Calculations on Ti8IrSi2 [C2/m] with DFT-r2SCAN yield a partial DOS of Ti 3d states at E_F per eV and Ti atom of 1.14, a partial DOS of Ir 5d states at E_F per eV and Ir atom of 0.21 and a partial DOS of Si 3p states at E_F per eV and Si atom of 0.12.

Calculations on Hf5TaN6 [C2/m, #12] with DFT-r2SCAN yield a shear modulus of 155 GPa, a Young modulus of 394 GPa, a Poisson's coefficient ν of 0.27, a ρ of 14 g cm⁻³, a bulk modulus of 291 GPa and a universal anisotropy index A^U of 0.81.

With r²SCAN+rVV10, we obtain for RbSiSe3 [P-1] an electron effective mass m* along a direction tilted 19° from the reciprocal axis a* of 0.46 m_e, an electron effective mass at 20° from the b axis of 1.1 m_e and an electron m* at 14° relative to the a–b plane normal of 3.3 m_e.

Calculations on SrYNi2P2 [P63/mmc] with DFT-r2SCAN yield a V_zz(Sr) of -5.61 ×10²¹ V/m², an asymmetry parameter of the electric field gradient at Sr of 0.00, an absolute value of the nuclear quadrupole coupling constant of strontium of 41.4 MHz, a position of the highest-frequency peak in the strontium NQR spectrum of 6.89 MHz, a V_zz(Y) of -1.91 ×10²¹ V/m² and an asymmetry parameter of the electric field gradient at Y of 0.00.